Calculated properties

At the r²SCAN level, EuPd2Sb2 (101) (P4/nmm) (top layer a half-occupied layer of Eu, then PdSb) shows a tensile surface stress averaged over directions of 1.0 N/m.
According to HSE06, KTlO2 (10-14) (R-3m) (top layer O, then KTl, from the bulk band edges) has an electron affinity of 3.23 eV.
According to HSE06, the (10-11) surface of BaCaAs2 (P-6m2) (ending in half a plane of As over Ba, from the bulk band edges) has an ionization potential of 3.73 eV.
At the r2SCAN+rVV10 with HSE06 band edges level, Ni_Li in orthorhombic lithium selenoindate (remark: further charges may be stable) shows a zero phonon line (hole capture at charge 0) of 1.44 eV, a relaxation energy (hole capture at charge 0) of 0.22 eV, a mean phonon energy (hole capture at charge 0) of 22 meV, a lower bound on the Huang Rhys factor (hole capture at charge 0) of 10.0, a classical barrier to nonradiative capture (hole capture at charge 0) of 1.68 eV and an emission peak if radiative (hole capture at charge 0) of 1.22 eV.